DFT results

ScGeBiTe4, Cl substituting for Te (next to 3 Bi) in a sheet, 1 in 16 by PBEsol (remark: doubtful: the moment doesn't fit the electron count, so bands are partly filled on this k-mesh) → total spin moment per cell 0.580 Bohr magnetons, max. atomic spin moment m_s 0.044 Bohr magnetons